ωB97M-V//ωB97X-D3(BJ) gives the gas-phase dissociation Co(SiH3)(CO)4⁻ → Co(SiH3)(CO)3⁻ (rearranged) + CO (remark: not checked against measurements; the double hybrid and the other functionals disagree) a dissociation energy at 0 K of 0.11 eV.

ωB97M-V//ωB97X-D3(BJ) predicts that the gas-phase dissociation Se(NHMe)(NEtMe)⁻ (in loosely held pieces) → Se(NEtMe) + NHMe⁻ (remark: not checked against measurements; the ion is at best metastable) has a dissociation energy at 0 K of 1.47 eV.

ωB97M-V//ωB97X-D3(BJ) gives the gas-phase dissociation W(CO)4(NMe3)⁺ (rearranged) → W(CO)4⁺ + NMe3 (remark: not checked against measurements; far from the other functionals) a dissociation energy at 0 K of 2.76 eV.

ωB97M-V//ωB97X-D3(BJ) predicts that the gas-phase dissociation Pt(CO)3(SMe2)⁻ (in loosely held pieces) → Pt(CO)3⁻ + Me2S (remark: not checked against measurements) has a dissociation energy at 0 K of 0.27 eV.

ωB97M-V//ωB97X-D3(BJ) gives the gas-phase dissociation Cu(hfac)2⁻ → Cu(hfac)⁻ + hfac (hfac: hexafluoroacetylacetonato) (remark: not checked against measurements) a dissociation energy at 0 K of 4.61 eV.

ωB97M-V//ωB97X-D3(BJ) predicts that the gas-phase dissociation AsH2(NMe2)⁺ → AsH2 + NMe2⁺ (rearranged) (remark: not checked against measurements) has a dissociation energy at 0 K of 0.25 eV.

ωB97M-V//ωB97X-D3(BJ) gives elimination of a neutral H atom from gaseous SiH2(PH3)⁻ (a loosely bound anionic complex) to form SiH(PH3)⁻ (remark: not checked against measurements) a dissociation energy at 0 K of 2.78 eV.

ωB97M-V//ωB97X-D3(BJ) gives the gas-phase dissociation PMe2(OiPr)⁺ → PMe(OiPr) + CH3⁺ (remark: not checked against measurements) a dissociation energy at 0 K of 5.21 eV.

ωB97M-V//ωB97X-D3(BJ) gives the gas-phase dissociation LaH(NEtMe)2⁻ → LaH(NEtMe) + NEtMe⁻ (remark: not checked against measurements) a dissociation energy at 0 K of 3.35 eV.

ωB97M-V//ωB97X-D3(BJ) gives the gas-phase dissociation NbF5(NCMe)⁺ (rearranged) → NbF4(NCMe)⁺ + F (NCMe: acetonitrile) (remark: not checked against measurements) a dissociation energy at 0 K of 0.48 eV.

ωB97M-V//ωB97X-D3(BJ) predicts that the gas-phase dissociation GeCl3(dmae)⁺ (rearranged) → GeCl3 + dmae⁺ (rearranged) (dmae: 2-dimethylaminoethoxo) (remark: not checked against measurements) has a dissociation energy at 0 K of 0.65 eV.

ωB97M-V//ωB97X-D3(BJ) gives the gas-phase dissociation GaCl2(iPr-amd)⁺ → GaCl2 + iPr-amd⁺ (rearranged) (iPr-amd: N,N'-diisopropylacetamidinato) (remark: not checked against measurements) a dissociation energy at 0 K of 1.78 eV.

ωB97M-V//ωB97X-D3(BJ) predicts that the gas-phase reaction Co(CF3)(CO)4⁻ → Co(CO)4 + CF3⁻ (remark: not checked against measurements; the double hybrid and the other functionals disagree) has a dissociation energy at 0 K of 1.49 eV.

ωB97M-V//ωB97X-D3(BJ) predicts that the gas-phase dissociation Co(CO)(NO)(py)⁺ → Co(CO)(py)⁺ + NO (py: pyridine) (remark: not checked against measurements; the double hybrid and the other functionals disagree; spin-contaminated) has a dissociation energy at 0 K of 0.77 eV.

ωB97M-V//ωB97X-D3(BJ) predicts that the gas-phase dissociation SeH(NHtBu)⁺ → Se(NHtBu)⁺ + H (remark: not checked against measurements; the ion is at best metastable) has a dissociation energy at 0 K of 2.77 eV.

ωB97M-V//ωB97X-D3(BJ) predicts that the gas-phase dissociation YCl2(NMe2)⁻ → YCl(NMe2) + Cl⁻ (remark: not checked against measurements) has a dissociation energy at 0 K of 2.82 eV.

ωB97M-V//ωB97X-D3(BJ) gives the gas-phase dissociation Co(SiH3)(CO)3⁺ (rearranged) → Co(CO)3 + SiH3⁺ (remark: not checked against measurements; unsure, as CCSD(T) disagrees; the double hybrid and the other functionals disagree) a dissociation energy at 0 K of 2.83 eV.

ωB97M-V//ωB97X-D3(BJ) gives the gas-phase dissociation WOCl4(thf)⁻ → WOCl3(thf)⁻ + Cl (thf: tetrahydrofuran) (remark: not checked against measurements; far from the other functionals; a ground state's spin is unsure) a dissociation energy at 0 K of 4.18 eV.

ωB97M-V//ωB97X-D3(BJ) gives the gas-phase dissociation Sc(OH)(OEt)2⁺ → Sc(OEt)2⁺ + OH (remark: not checked against measurements) a dissociation energy at 0 K of 2.17 eV.

ωB97M-V//ωB97X-D3(BJ) gives the gas-phase dissociation GeMe3(dmp)⁺ (rearranged) → GeMe3 + dmp⁺ (rearranged) (dmp: 3-dimethylaminopropyl) (remark: not checked against measurements) a dissociation energy at 0 K of 1.03 eV.

ωB97M-V//ωB97X-D3(BJ) predicts that the gas-phase dissociation Bi(NMe2)2⁺ → Bi(NMe2) + NMe2⁺ (rearranged) (remark: not checked against measurements; a ground state's spin is unsure) has a dissociation energy at 0 K of 0.98 eV.

ωB97M-V//ωB97X-D3(BJ) gives the gas-phase dissociation ScH(iPr)2⁺ → Sc(iPr)2⁺ (rearranged) + H (remark: not checked against measurements) a dissociation energy at 0 K of 1.04 eV.